amorphous SiO2 with an amorphous Al2O3 overlayer, O vacancy (charge +2; 2.9 Å into the amorphous SiO2 from the interface; nearest its centre are O at 2.3 Å, Si at 2.4 Å and O at 2.5 Å) in a stack
functional: PBEsol on HSE06 geometries
remark: atoms' shifts narrowly missed their lab check; one small model of the interface
defect-induced initial-state O 1s CLS of a single atom at 2.3 Å from the centre of the defect: 2.34 eV
defect-induced initial-state Si 2p CLS of a single atom at 2.4 Å from the centre of the defect: 2.65 eV
defect-induced initial-state O 1s CLS of a single atom at 2.5 Å from the centre of the defect: 2.17 eV
defect-induced initial-state O 1s CLS of a single atom at 2.6 Å from the centre of the defect: 2.39 eV
defect-induced initial-state Si 2p CLS of a single atom at 2.7 Å from the centre of the defect: 1.97 eV
defect-induced initial-state O 1s CLS of a single atom at 2.8 Å from the centre of the defect: 1.85 eV

amorphous InGa3Zn2O8 with an amorphous HfO2 overlayer, O vacancy with added 2 F (charge 0; 2.4 Å into the amorphous InGa3Zn2O8 from the interface; nearest its centre are F at 1.0 Å, F at 1.4 Å and Ga at 1.6 Å) in a stack
functional: PBEsol on HSE06 geometries
remark: atoms' shifts narrowly missed their lab check; one small model of the interface
defect-induced initial-state O 1s CLS of a single atom at 3.6 Å from the centre of the defect: 0.07 eV
defect-induced initial-state O 1s CLS of a single atom at 3.8 Å from the centre of the defect: -0.10 eV
mean initial-state O 1s core-electron binding energy shift (ΔCEBE) induced by the defect on 2 atoms lying 3.9 Å from its centre, the lower in value of 2 classes at that radius: -0.10 eV
defect-induced chemical shift of the oxygen 1s binding energy (initial state, one atom, higher-valued of 2 environments at 3.9 Å from the defect centre): 0.03 eV
defect-induced initial-state Ga 2p CLS of a single atom at 4.0 Å from the centre of the defect: 0.04 eV

amorphous SiO2 on amorphous InGaZnO4 (model 2), interstitial H (charge +1; 0.6 Å into the amorphous InGaZnO4 from the interface; nearest its centre are H at 0.0 Å, O at 1.0 Å and O at 2.1 Å) in a stack
functional: PBEsol on HSE06 geometries
remark: atoms' shifts narrowly missed their lab check; one small model of the interface; atoms move off their sites
defect-induced initial-state O 1s CLS of a single atom at 3.5 Å from the centre of the defect: -0.04 eV
defect-induced initial-state In 3d CLS of a single atom at 3.6 Å from the centre of the defect: 0.17 eV
defect-induced initial-state O 1s CLS of a single atom at 3.6 Å from the centre of the defect: 0.13 eV
defect-induced initial-state In 3d CLS of a single atom at 3.7 Å from the centre of the defect: 0.77 eV

m-HfO2(010) clad between Mo(110) electrode layers, Al on Mo's site (in the electrode's outer plane; nearest its centre are Al at 0.0 Å, O at 1.9 Å and Mo at 2.7 Å) in a stack
functional: PBEsol on r²SCAN geometries
remark: atoms' shifts narrowly missed their lab check; one small model of the interface
defect-induced initial-state O 1s CLS of a single atom at 1.9 Å from the centre of the defect: 0.08 eV
mean initial-state Mo 3d core-electron binding energy shift (ΔCEBE) induced by the defect on 2 atoms lying 2.7 Å from its centre, the lower in value of 2 classes at that radius: -0.14 eV
defect-induced chemical shift of the molybdenum 3d binding energy (initial state, one atom, higher-valued of 2 environments at 2.7 Å from the defect centre): -0.10 eV
defect-induced Mo 3d core-level binding energy shift (initial-state approximation, mean of 2 atoms at 2.8 Å from the defect centre): -0.14 eV
defect-induced initial-state Hf 4f CLS of a single atom at 3.0 Å from the centre of the defect: 0.16 eV
defect-induced Mo 3d core-level binding energy shift (initial-state approximation, mean of 2 atoms at 3.0 Å from the defect centre): 0.03 eV

amorphous In3GaZn2O8 with an amorphous Al2O3 overlayer, C on O's site with added H (charge +5; 0.7 Å into the amorphous In3GaZn2O8 from the interface; nearest its centre are O at 1.6 Å, C at 1.6 Å and H at 1.6 Å) in a stack
functional: PBEsol on HSE06 geometries
remark: atoms' shifts narrowly missed their lab check; one small model of the interface; includes a wider rearrangement of the stack; an unsure alignment; atoms move off their sites
defect-induced initial-state O 1s CLS of a single atom at 3.8 Å from the centre of the defect: 0.42 eV
defect-induced initial-state O 1s CLS of a single atom at 4.0 Å from the centre of the defect: 0.49 eV
defect-induced initial-state O 1s CLS of a single atom at 4.1 Å from the centre of the defect: 0.51 eV
defect-induced initial-state Al 2p CLS of a single atom at 4.4 Å from the centre of the defect: 1.13 eV
defect-induced initial-state O 1s CLS of a single atom at 4.4 Å from the centre of the defect: 0.57 eV

amorphous InGaZnO4 with an amorphous Al2O3 overlayer, N on O's site with added H (charge 0; 0.7 Å into the amorphous InGaZnO4 from the interface; nearest its centre are N at 0.5 Å, H at 0.5 Å and Zn at 2.1 Å) in a stack
functional: PBEsol on HSE06 geometries
remark: atoms' shifts narrowly missed their lab check; one small model of the interface; includes a wider rearrangement of the stack
defect-induced initial-state O 1s CLS of a single atom at 3.4 Å from the centre of the defect: 0.11 eV
defect-induced initial-state O 1s CLS of a single atom at 3.5 Å from the centre of the defect: 0.00 eV
defect-induced initial-state Al 2p CLS of a single atom at 3.6 Å from the centre of the defect: 0.23 eV
defect-induced initial-state O 1s CLS of a single atom at 3.6 Å from the centre of the defect: 1.00 eV

amorphous In3GaZn2O8 with an amorphous HfO2 overlayer, interstitial H (charge +1; 5.6 Å into the amorphous HfO2 from the interface; nearest its centre are H at 0.0 Å, O at 1.0 Å and O at 1.8 Å) in a stack
functional: PBEsol on HSE06 geometries
remark: atoms' shifts narrowly missed their lab check; one small model of the interface
defect-induced initial-state O 1s CLS of a single atom at 2.8 Å from the centre of the defect: 0.16 eV
defect-induced initial-state O 1s CLS of a single atom at 2.9 Å from the centre of the defect: 0.19 eV
defect-induced initial-state Hf 4f CLS of a single atom at 3.0 Å from the centre of the defect: 0.27 eV
defect-induced initial-state O 1s CLS of a single atom at 3.0 Å from the centre of the defect: 0.13 eV
defect-induced initial-state Hf 4f CLS of a single atom at 3.1 Å from the centre of the defect: 0.22 eV
defect-induced initial-state O 1s CLS of a single atom at 3.1 Å from the centre of the defect: 0.21 eV